* TiLa₂SrO₆ (space group R-3, #148): SevenNet-0 (machine-learned potential) Voigt–Reuss–Hill shear modulus 43.16 GPa, Young's modulus E in the Hill approximation 111.4 GPa, elastic tensor component C11 187.9 GPa, elastic tensor component C12 79.24 GPa, elastic tensor component C13 31.35 GPa, elastic tensor component C33 154.3 GPa
* PbTl₂Cl₆ (space group P-3m1, #164): optB86b-vdW (remark: doubtful: it relaxed to a cell whose proportions differ from the given one's by over 8%) atomic volume 28 Å³ per atom